Simulation summary

At the PBE0-D3(BJ)/SMD//B3LYP-D4 level, H2SO4-assisted hydrolysis of the B-O bond in B(OH)2-OSi(OH)3 (a borosilicate glass cluster model) in aqueous solution (3 further explicit waters, etchant at 1 mol/L, its parts already together, associative path) (remark: this method missed its lab check) shows a Gibbs energy of the reactant complex relative to the separated reactants (25 °C) of 18.0 kJ/mol, a Gibbs energy of the first transition state relative to the separated reactants (B-O forms, 25 °C) of 47.1 kJ/mol, a Gibbs energy of the first intermediate relative to the separated reactants (adduct, 25 °C) of 27.1 kJ/mol, a Gibbs energy of the second intermediate relative to the separated reactants (adduct, 25 °C) of 47.1 kJ/mol, a Gibbs energy of the third transition state relative to the separated reactants (B-O breaks, 25 °C) of 51.7 kJ/mol and a Gibbs energy of the product complex relative to the separated reactants (25 °C) of 10.2 kJ/mol.
At the r2SCAN-D4/SMD//B3LYP-D4 level, the aqueous WO2(OH)-OWO2OH + F⁻ reaction (W–O cleavage, WO3 cluster model) (3 further explicit waters, etchant at 1 mol/L, a path on which the metal first binds the new group) (remark: this method missed its lab check; includes the metal's uptake of water; the metal may hold too few waters; forms with a further bridge, which can be much lower, were left out) shows a Gibbs energy of the reactant complex relative to the separated reactants (25 °C) of -47.9 kJ/mol, a Gibbs energy of the first transition state relative to the separated reactants (W-F forms and H transfer, 25 °C) of -29.0 kJ/mol, a Gibbs energy of the first intermediate relative to the separated reactants (with the bond whole and a new group other than water on the metal, 25 °C) of -77.3 kJ/mol, a Gibbs energy of the second transition state relative to the separated reactants (H transfer, 25 °C) of -53.7 kJ/mol, a Gibbs energy of the second intermediate relative to the separated reactants (with the bond whole and a new group other than water on the metal, 25 °C) of -54.1 kJ/mol and a Gibbs energy of the third transition state relative to the separated reactants (W-O breaks, 25 °C) of -40.3 kJ/mol.
According to ωB97M-V/SMD//B3LYP-D4, the cleavage of the Ge–H bond in the germanium cluster model GeH(GeH3)F–H by HF in aqueous solution (3 further explicit waters, etchant at 1 mol/L, associative path) (remark: this method missed its lab check) has a Gibbs energy of the reactant complex relative to the separated reactants (25 °C) of 26.4 kJ/mol, a Gibbs energy of the intermediate relative to the separated reactants (adduct, 25 °C) of 47.6 kJ/mol, a Gibbs energy of the second transition state relative to the separated reactants (Ge-H breaks and H transfer, 25 °C) of 126.5 kJ/mol and a Gibbs energy of the product complex relative to the separated reactants (25 °C) of -5.0 kJ/mol.
At the LC-ωPBE-D3(BJ)/SMD//B3LYP-D4 level, the aqueous cleavage of the Zn-O bond of Zn(OH)(H2O)2-OGa(OH)2(H2O) (a cluster model of an oxide of In, Ga, Zn or Sn, such as IGZO or ITO) by acid hydrolysis with H3O⁺ (3 further explicit waters, etchant at 1 mol/L, hydrolysis) (remark: this method missed its lab check; includes the metal's uptake of water; the metal may hold too few waters; forms with a further bridge, which can be much lower, were left out) shows a Gibbs energy of the reactant complex relative to the separated reactants (25 °C) of -46.0 kJ/mol, a Gibbs energy of the transition state relative to the separated reactants (Zn-O breaks, 25 °C) of -30.7 kJ/mol and a Gibbs energy of the product complex relative to the separated reactants (25 °C) of -29.6 kJ/mol.
At the PBE0-D3(BJ)/SMD//B3LYP-D4 level, the aqueous oxidation of the Si-Si bond of SiH2(OH)-SiH2F (a cluster model of silicon) by peracetic acid (3 further explicit waters, etchant at 1 mol/L, multistep oxidation) (remark: this method missed its lab check) shows a Gibbs energy of the reactant complex relative to the separated reactants (25 °C) of 11.9 kJ/mol, a Gibbs energy of the intermediate relative to the separated reactants (with the bond whole, 25 °C) of 27.7 kJ/mol, a Gibbs energy of the second transition state relative to the separated reactants (Si-O forms, Si-Si breaks and O-O breaks, 25 °C) of 51.6 kJ/mol and a Gibbs energy of the product complex relative to the separated reactants (25 °C) of -536.3 kJ/mol.
At the PBE0-D3(BJ)/SMD//B3LYP-D4 level, the oxidative attack of aqueous HO2⁻ on the Si–Ge bond of the Si(OH)3–GeH3 cluster model of SiGe (3 further explicit waters, etchant at 1 mol/L, multistep oxidation) (remark: this method missed its lab check) shows a Gibbs energy of the reactant complex relative to the separated reactants (25 °C) of -22.3 kJ/mol, a Gibbs energy of the first transition state relative to the separated reactants (Si-O forms, 25 °C) of 23.1 kJ/mol, a Gibbs energy of the intermediate relative to the separated reactants (adduct, 25 °C) of 3.7 kJ/mol, a Gibbs energy of the second transition state relative to the separated reactants (Ge-O forms, Si-Ge breaks, O-O breaks and H transfer, 25 °C) of 12.4 kJ/mol and a Gibbs energy of the product complex relative to the separated reactants (25 °C) of -453.6 kJ/mol.
At the LC-ωPBE-D3(BJ)/SMD//B3LYP-D4 level, the aqueous cleavage of the Si-Ge bond of SiH2(GeH3)-GeH3 (a cluster model of SiGe) by F⁻ with NH4⁺ (3 further explicit waters, etchant at 1 mol/L, its parts already together, direct path with no adduct) (remark: this method missed its lab check) shows a Gibbs energy of the reactant complex relative to the separated reactants (25 °C) of 27.3 kJ/mol, a Gibbs energy of the first intermediate relative to the separated reactants (with the bond broken and a new group on the center, 25 °C) of 94.1 kJ/mol, a Gibbs energy of the second intermediate relative to the separated reactants (with the bond broken and a new group on the center, 25 °C) of 95.0 kJ/mol, a Gibbs energy of the third transition state relative to the separated reactants (H transfer, 25 °C) of 98.4 kJ/mol and a Gibbs energy of the product complex relative to the separated reactants (25 °C) of -5.1 kJ/mol.
At the ωB97M-V/SMD//B3LYP-D4 level, the oxidation of the Si-Si bond in the silicon cluster model SiF3-Si(SiH3)3 by H2O2 in aqueous solution (3 further explicit waters, etchant at 1 mol/L, multistep oxidation) (remark: this method missed its lab check) shows a Gibbs energy of the reactant complex relative to the separated reactants (25 °C) of 27.8 kJ/mol, a Gibbs energy of the first transition state relative to the separated reactants (Si-O forms and H transfer, 25 °C) of 33.5 kJ/mol, a Gibbs energy of the intermediate relative to the separated reactants (adduct, 25 °C) of 27.0 kJ/mol, a Gibbs energy of the second transition state relative to the separated reactants (Si-O forms, Si-Si breaks, O-O breaks and H transfer, 25 °C) of 55.9 kJ/mol and a Gibbs energy of the product complex relative to the separated reactants (25 °C) of -490.7 kJ/mol.
At the PBE0-D3(BJ)/SMD//B3LYP-D4 level, the aqueous cleavage of the Si-Si bond of SiH2(OH)-SiH(SiH3)2 (a cluster model of silicon) by F⁻ (3 further explicit waters, etchant at 1 mol/L, associative path) (remark: this method missed its lab check) shows a Gibbs energy of the reactant complex relative to the separated reactants (25 °C) of 18.9 kJ/mol, a Gibbs energy of the first transition state relative to the separated reactants (Si-F forms, 25 °C) of 41.8 kJ/mol, a Gibbs energy of the first intermediate relative to the separated reactants (adduct, 25 °C) of 34.1 kJ/mol, a Gibbs energy of the second intermediate relative to the separated reactants (with the bond broken and a new group on the center, 25 °C) of 24.2 kJ/mol, a Gibbs energy of the third transition state relative to the separated reactants (H transfer, 25 °C) of 32.5 kJ/mol and a Gibbs energy of the product complex relative to the separated reactants (25 °C) of -38.0 kJ/mol.
According to ωB97M-V/C-PCM//B3LYP-D4, Si–H bond oxidation in SiH3-H by aqueous peracetic acid (PAA) (3 further explicit waters, etchant at 1 mol/L, one-step oxidation) (remark: this method missed its lab check) has a Gibbs energy of the reactant complex relative to the separated reactants (25 °C) of 28.1 kJ/mol, a Gibbs energy of the transition state relative to the separated reactants (Si-O forms, H-O forms, Si-H breaks, O-O breaks and H transfer, 25 °C) of 146.5 kJ/mol and a Gibbs energy of the product complex relative to the separated reactants (25 °C) of -396.0 kJ/mol.
According to ωB97M-V/SMD//B3LYP-D4, Ga–N bond cleavage in Ga(OH)2(H2O)-NHGa(OH)2(H2O) (GaN cluster model) by two HF molecules in aqueous solution (3 further explicit waters, etchant at 1 mol/L, its parts already together, a path on which the metal first binds the new group) (remark: this method missed its lab check; includes the metal's uptake of water; the metal may hold too few waters; forms with a further bridge, which can be much lower, were left out) has a Gibbs energy of the reactant complex relative to the separated reactants (25 °C) of -23.6 kJ/mol, a Gibbs energy of the first transition state relative to the separated reactants (Ga-F forms and H transfer, 25 °C) of -9.9 kJ/mol, a Gibbs energy of the first intermediate relative to the separated reactants (with the bond whole and a new group other than water on the metal, 25 °C) of -35.6 kJ/mol, a Gibbs energy of the second transition state relative to the separated reactants (Ga-F forms, 25 °C) of -10.2 kJ/mol, a Gibbs energy of the second intermediate relative to the separated reactants (with the bond whole and a new group other than water on the metal, 25 °C) of -65.8 kJ/mol and a Gibbs energy of the product complex relative to the separated reactants (25 °C) of -71.8 kJ/mol.
According to ωB97M-V/C-PCM//B3LYP-D4, the aqueous oxidation of the Ge-Ge bond of Ge(GeH3)3-GeH3 (a cluster model of germanium) by HO2⁻ (3 further explicit waters, etchant at 1 mol/L, multistep oxidation) (remark: this method missed its lab check) has a Gibbs energy of the reactant complex relative to the separated reactants (25 °C) of 29.7 kJ/mol, a Gibbs energy of the intermediate relative to the separated reactants (with the bond broken and nothing in its place, 25 °C) of 50.2 kJ/mol, a Gibbs energy of the second transition state relative to the separated reactants (Ge-O forms and O-O breaks, 25 °C) of 101.7 kJ/mol and a Gibbs energy of the product complex relative to the separated reactants (25 °C) of -310.0 kJ/mol.
According to r2SCAN-D4/SMD//B3LYP-D4, Si–N bond cleavage in Si(CH3)(NH2)2-NHSiH3 (a cluster model of SiCN) by OH⁻ in aqueous solution (3 further explicit waters, etchant at 1 mol/L, associative path) (remark: this method missed its lab check) has a Gibbs energy of the reactant complex relative to the separated reactants (25 °C) of 22.8 kJ/mol, a Gibbs energy of the first transition state relative to the separated reactants (Si-O forms, 25 °C) of 61.5 kJ/mol, a Gibbs energy of the intermediate relative to the separated reactants (adduct, 25 °C) of 49.5 kJ/mol, a Gibbs energy of the second transition state relative to the separated reactants (Si-N breaks and H transfer, 25 °C) of 63.6 kJ/mol and a Gibbs energy of the product complex relative to the separated reactants (25 °C) of -27.9 kJ/mol.
At the ωB97M-V/C-PCM//B3LYP-D4 level, the aqueous cleavage of the Hf-O bond of Hf(OH)3-OAl(OH)2(H2O) (a cluster model of doped or mixed HfO2) by water (3 further explicit waters, in pure water, hydrolysis) (remark: this method missed its lab check; includes the metal's uptake of water; the metal may hold too few waters; forms with a further bridge, which can be much lower, were left out) shows a Gibbs energy of the reactant complex relative to the separated reactants (25 °C) of -114.5 kJ/mol, a Gibbs energy of the transition state relative to the separated reactants (Hf-O breaks, 25 °C) of -30.3 kJ/mol and a Gibbs energy of the product complex relative to the separated reactants (25 °C) of -101.8 kJ/mol.
According to PBE0-D3(BJ)/SMD//B3LYP-D4, the aqueous cleavage of the Hf-N bond of Hf(NH2)3-NHHf(NH2)3 (a cluster model of a nitrogen-rich nitride of Hf) by HF2⁻ (3 further explicit waters, etchant at 1 mol/L, a path on which the metal first binds the new group) (remark: this method missed its lab check; includes the metal's uptake of water; the metal may hold too few waters; forms with a further bridge, which can be much lower, were left out) has a Gibbs energy of the reactant complex relative to the separated reactants (25 °C) of -304.5 kJ/mol, a Gibbs energy of the first intermediate relative to the separated reactants (with the bond whole and a new group other than water on the metal, 25 °C) of -365.1 kJ/mol, a Gibbs energy of the second transition state relative to the separated reactants (Hf-F forms, 25 °C) of -316.3 kJ/mol, a Gibbs energy of the second intermediate relative to the separated reactants (with the bond whole and a new group other than water on the metal, 25 °C) of -378.9 kJ/mol, a Gibbs energy of the third transition state relative to the separated reactants (H transfer, 25 °C) of -364.7 kJ/mol and a Gibbs energy of the third intermediate relative to the separated reactants (with the bond whole and a new group other than water on the metal, 25 °C) of -378.0 kJ/mol.
According to PBE0-D3(BJ)/SMD//B3LYP-D4, rupture of the silicon–oxygen bond of the low-k organosilicate model compound Si(OSiH3)2(CH3)-OSiH3 by H2SO4 in an aqueous medium (3 further explicit waters, etchant at 1 mol/L, its parts already together, associative path) (remark: this method missed its lab check) has a Gibbs energy of the reactant complex relative to the separated reactants (25 °C) of 30.6 kJ/mol, a Gibbs energy of the first transition state relative to the separated reactants (Si-O forms and H transfer, 25 °C) of 88.4 kJ/mol, a Gibbs energy of the intermediate relative to the separated reactants (adduct, 25 °C) of 83.1 kJ/mol, a Gibbs energy of the second transition state relative to the separated reactants (Si-O breaks and H transfer, 25 °C) of 85.9 kJ/mol and a Gibbs energy of the product complex relative to the separated reactants (25 °C) of 32.0 kJ/mol.
At the ωB97M-V/SMD//B3LYP-D4 level, the aqueous cleavage of the Ge-Ge bond of Ge(GeH3)(OH)2-GeH3 (a cluster model of germanium) by water (helped by H3PO4) (3 further explicit waters, etchant at 1 mol/L, direct path with no adduct) (remark: this method missed its lab check) shows a Gibbs energy of the reactant complex relative to the separated reactants (25 °C) of 12.1 kJ/mol, a Gibbs energy of the intermediate relative to the separated reactants (with the bond broken and a new group on the center, 25 °C) of 138.5 kJ/mol, a Gibbs energy of the second transition state relative to the separated reactants (2 H transfers, 25 °C) of 142.9 kJ/mol and a Gibbs energy of the product complex relative to the separated reactants (25 °C) of 5.8 kJ/mol.
According to LC-ωPBE-D3(BJ)/SMD//B3LYP-D4, the aqueous oxidation of the Si-Ge bond of Si(OSiH3)2(GeH3)-GeH3 (a cluster model of SiGe under its native oxide) by HO2⁻ (3 further explicit waters, etchant at 1 mol/L, multistep oxidation) (remark: this method missed its lab check) has a Gibbs energy of the reactant complex relative to the separated reactants (25 °C) of 23.9 kJ/mol, a Gibbs energy of the intermediate relative to the separated reactants (adduct, 25 °C) of 3.7 kJ/mol, a Gibbs energy of the second transition state relative to the separated reactants (Ge-O forms, Si-Ge breaks and O-O breaks, 25 °C) of 31.0 kJ/mol and a Gibbs energy of the product complex relative to the separated reactants (25 °C) of -468.6 kJ/mol.
At the r2SCAN-D4/SMD//B3LYP-D4 level, the aqueous cleavage of the Si-O bond of Si(OH)2F-OSi(OH)3 (a cluster model of SiO2) by NH2O⁻ (3 further explicit waters, etchant at 1 mol/L, associative path) (remark: this method missed its lab check) shows a Gibbs energy of the reactant complex relative to the separated reactants (25 °C) of -53.7 kJ/mol, a Gibbs energy of the first transition state relative to the separated reactants (Si-O forms and H transfer, 25 °C) of -24.9 kJ/mol, a Gibbs energy of the intermediate relative to the separated reactants (adduct, 25 °C) of -45.6 kJ/mol, a Gibbs energy of the second transition state relative to the separated reactants (Si-O breaks, 25 °C) of 10.6 kJ/mol and a Gibbs energy of the product complex relative to the separated reactants (25 °C) of -31.8 kJ/mol.
At the ωB97M-V/SMD//B3LYP-D4 level, the aqueous cleavage of the Ge-H bond of Ge(SiH3)F2-H (a cluster model of SiGe) by HF2⁻ (3 further explicit waters, etchant at 1 mol/L, associative path) (remark: this method missed its lab check) shows a Gibbs energy of the reactant complex relative to the separated reactants (25 °C) of 10.5 kJ/mol, a Gibbs energy of the first intermediate relative to the separated reactants (adduct, 25 °C) of 8.1 kJ/mol, a Gibbs energy of the second intermediate relative to the separated reactants (adduct, 25 °C) of 58.3 kJ/mol, a Gibbs energy of the third transition state relative to the separated reactants (Ge-H breaks and H transfer, 25 °C) of 103.8 kJ/mol and a Gibbs energy of the product complex relative to the separated reactants (25 °C) of -28.7 kJ/mol.
At the LC-ωPBE-D3(BJ)/SMD//B3LYP-D4 level, the aqueous cleavage of the Si-O bond of Si(C2H5)(OH)2-OSiH3 (a cluster model of a low-k film or a silane's monolayer) by HF2⁻ (3 further explicit waters, etchant at 1 mol/L, associative path) (remark: this method missed its lab check) shows a Gibbs energy of the reactant complex relative to the separated reactants (25 °C) of 16.9 kJ/mol, a Gibbs energy of the first transition state relative to the separated reactants (Si-F forms, 25 °C) of 70.2 kJ/mol, a Gibbs energy of the intermediate relative to the separated reactants (adduct, 25 °C) of 57.0 kJ/mol, a Gibbs energy of the second transition state relative to the separated reactants (Si-O breaks and H transfer, 25 °C) of 70.7 kJ/mol and a Gibbs energy of the product complex relative to the separated reactants (25 °C) of 25.2 kJ/mol.
According to ωB97M-V/SMD//B3LYP-D4, the aqueous Si(OH)3-OSi(OH)3 + F⁻ reaction (Si–O cleavage, SiO2 cluster model) (1 further explicit water, etchant at 1 mol/L, associative path) (remark: this method missed its lab check; with so few waters the separated reactants lie too high, so the etchant seems too reactive) has a Gibbs energy of the reactant complex relative to the separated reactants (25 °C) of -37.7 kJ/mol, a Gibbs energy of the first transition state relative to the separated reactants (Si-F forms, 25 °C) of -11.5 kJ/mol, a Gibbs energy of the intermediate relative to the separated reactants (adduct, 25 °C) of -26.3 kJ/mol, a Gibbs energy of the second transition state relative to the separated reactants (Si-O breaks, 25 °C) of 9.7 kJ/mol and a Gibbs energy of the product complex relative to the separated reactants (25 °C) of -11.0 kJ/mol.
According to PBE0-D3(BJ)/SMD//B3LYP-D4, the aqueous cleavage of the Si-N bond of Si(NH2)3-NHSiH3 (a cluster model of silicon nitride) by HO2⁻ (keeping its O-O bond) (3 further explicit waters, etchant at 1 mol/L, associative path) (remark: this method missed its lab check) has a Gibbs energy of the reactant complex relative to the separated reactants (25 °C) of 6.2 kJ/mol, a Gibbs energy of the first transition state relative to the separated reactants (Si-O forms, 25 °C) of 42.2 kJ/mol, a Gibbs energy of the first intermediate relative to the separated reactants (adduct, 25 °C) of 27.7 kJ/mol, a Gibbs energy of the second transition state relative to the separated reactants (H transfer, 25 °C) of 51.5 kJ/mol, a Gibbs energy of the second intermediate relative to the separated reactants (adduct, 25 °C) of 55.6 kJ/mol and a Gibbs energy of the product complex relative to the separated reactants (25 °C) of -5.5 kJ/mol.
At the r2SCAN-D4/SMD//B3LYP-D4 level, the aqueous oxidation of the Si-Si bond of Si(OH)2F-SiH3 (a cluster model of silicon) by HO2⁻ (3 further explicit waters, etchant at 1 mol/L, multistep oxidation) (remark: this method missed its lab check) shows a Gibbs energy of the reactant complex relative to the separated reactants (25 °C) of -30.4 kJ/mol, a Gibbs energy of the first transition state relative to the separated reactants (Si-O forms, 25 °C) of -4.0 kJ/mol, a Gibbs energy of the intermediate relative to the separated reactants (adduct, 25 °C) of -33.8 kJ/mol, a Gibbs energy of the second transition state relative to the separated reactants (Si-O forms, Si-Si breaks, O-O breaks and H transfer, 25 °C) of -33.0 kJ/mol and a Gibbs energy of the product complex relative to the separated reactants (25 °C) of -562.4 kJ/mol.
At the ωB97M-V/C-PCM//B3LYP-D4 level, the aqueous oxidation of the Ge-Ge bond of GeH(GeH3)(SiH3)-GeH3 (a cluster model of SiGe) by HO2⁻ (3 further explicit waters, etchant at 1 mol/L, one-step oxidation) (remark: this method missed its lab check) shows a Gibbs energy of the reactant complex relative to the separated reactants (25 °C) of 29.9 kJ/mol and a Gibbs energy of the product complex relative to the separated reactants (25 °C) of -308.0 kJ/mol.
According to ωB97M-V/SMD//B3LYP-D4, the aqueous oxidation of the Si-Si bond of Si(OH)-Si at a corner of a ten-atom cage cut from silicon and capped with H, as on a (111) face (a cluster model of silicon) by HO2⁻ (3 further explicit waters, etchant at 1 mol/L, multistep oxidation) (remark: this method missed its lab check) has a Gibbs energy of the reactant complex relative to the separated reactants (25 °C) of -9.9 kJ/mol, a Gibbs energy of the first transition state relative to the separated reactants (Si-O forms, 25 °C) of 26.2 kJ/mol, a Gibbs energy of the intermediate relative to the separated reactants (adduct, 25 °C) of -0.5 kJ/mol, a Gibbs energy of the second transition state relative to the separated reactants (Si-O forms, Si-Si breaks, O-O breaks and H transfer, 25 °C) of 16.9 kJ/mol and a Gibbs energy of the product complex relative to the separated reactants (25 °C) of -511.9 kJ/mol.
According to LC-ωPBE-D3(BJ)/SMD//B3LYP-D4, H3O⁺-mediated Si–N hydrolysis in the SiN_x cluster model Si(NHSiH3)(NH2)2-NH2 in aqueous acid (3 further explicit waters, etchant at 1 mol/L, associative path) (remark: this method missed its lab check) has a Gibbs energy of the reactant complex relative to the separated reactants (25 °C) of -22.1 kJ/mol, a Gibbs energy of the first transition state relative to the separated reactants (Si-O forms, 25 °C) of -4.9 kJ/mol, a Gibbs energy of the first intermediate relative to the separated reactants (adduct, 25 °C) of -11.9 kJ/mol, a Gibbs energy of the second intermediate relative to the separated reactants (adduct, 25 °C) of -2.7 kJ/mol, a Gibbs energy of the third intermediate relative to the separated reactants (adduct, 25 °C) of -77.3 kJ/mol and a Gibbs energy of the fourth transition state relative to the separated reactants (Si-N breaks, 25 °C) of -47.7 kJ/mol.
According to LC-ωPBE-D3(BJ)/SMD//B3LYP-D4, the aqueous cleavage of the Si-O bond of Si(CH3)-O at a corner of the cage Si4O6, whose other corners bear H (a cluster model of a low-k organosilicate) by HF (3 further explicit waters, etchant at 1 mol/L, associative path) (remark: this method missed its lab check) has a Gibbs energy of the reactant complex relative to the separated reactants (25 °C) of 34.0 kJ/mol, a Gibbs energy of the first transition state relative to the separated reactants (Si-F forms and H transfer, 25 °C) of 61.0 kJ/mol, a Gibbs energy of the intermediate relative to the separated reactants (adduct, 25 °C) of 57.8 kJ/mol and a Gibbs energy of the product complex relative to the separated reactants (25 °C) of -42.5 kJ/mol.
According to r2SCAN-D4/SMD//B3LYP-D4, aqueous Si–Si hydrolysis of the silicon model cluster Si(SiH3)3–SiH3 (3 further explicit waters, in pure water, direct path with no adduct) (remark: this method missed its lab check) has a Gibbs energy of the reactant complex relative to the separated reactants (25 °C) of 21.6 kJ/mol, a Gibbs energy of the first transition state relative to the separated reactants (Si-O forms, Si-Si breaks and H transfer, 25 °C) of 150.6 kJ/mol, a Gibbs energy of the intermediate relative to the separated reactants (with the bond broken and a new group on the center, 25 °C) of 133.8 kJ/mol and a Gibbs energy of the product complex relative to the separated reactants (25 °C) of -10.8 kJ/mol.
According to r2SCAN-D4/SMD//B3LYP-D4, the aqueous cleavage of the Si-B bond of Si(OH)3-BH3⁻ (a cluster model of boron-doped silicon) by water (3 further explicit waters, in pure water, direct path with no adduct) (remark: this method missed its lab check) has a Gibbs energy of the reactant complex relative to the separated reactants (25 °C) of 6.7 kJ/mol, a Gibbs energy of the first transition state relative to the separated reactants (2 H transfers, 25 °C) of 111.1 kJ/mol, a Gibbs energy of the first intermediate relative to the separated reactants (with the bond whole, 25 °C) of 45.7 kJ/mol, a Gibbs energy of the second transition state relative to the separated reactants (2 H transfers, 25 °C) of 42.1 kJ/mol, a Gibbs energy of the second intermediate relative to the separated reactants (with the bond whole, 25 °C) of 15.3 kJ/mol and a Gibbs energy of the third transition state relative to the separated reactants (Si-O forms, Si-B breaks and 3 H transfers, 25 °C) of 51.0 kJ/mol.
At the DLPNO-CCSD(T)/CBS//B3LYP-D4 plus ωB97M-V/SMD solvation level, the aqueous cleavage of the Si-N bond of SiCl(OH)2-NHSiH3 (a cluster model of nitride with leftover Cl) by F⁻ (3 further explicit waters, etchant at 1 mol/L, associative path) (remark: this method missed its lab check) shows a Gibbs energy of the reactant complex relative to the separated reactants (25 °C) of 15.8 kJ/mol, a Gibbs energy of the first transition state relative to the separated reactants (Si-F forms, 25 °C) of 30.7 kJ/mol, a Gibbs energy of the intermediate relative to the separated reactants (adduct, 25 °C) of -14.2 kJ/mol, a Gibbs energy of the second transition state relative to the separated reactants (Si-N breaks and 2 H transfers, 25 °C) of 74.3 kJ/mol and a Gibbs energy of the product complex relative to the separated reactants (25 °C) of -29.3 kJ/mol.
At the r2SCAN-D4/SMD//B3LYP-D4 level, the Si–N bond-breaking reaction between H3PO4 and SiH(OH)2-NHSiH3 (silicon nitride in the cluster approximation) under aqueous conditions (3 further explicit waters, etchant at 1 mol/L, associative path) (remark: this method missed its lab check) shows a Gibbs energy of the reactant complex relative to the separated reactants (25 °C) of 19.9 kJ/mol, a Gibbs energy of the first transition state relative to the separated reactants (Si-O forms and H transfer, 25 °C) of 30.4 kJ/mol, a Gibbs energy of the intermediate relative to the separated reactants (adduct, 25 °C) of -3.2 kJ/mol, a Gibbs energy of the second transition state relative to the separated reactants (Si-N breaks, 25 °C) of 5.0 kJ/mol and a Gibbs energy of the product complex relative to the separated reactants (25 °C) of -46.9 kJ/mol.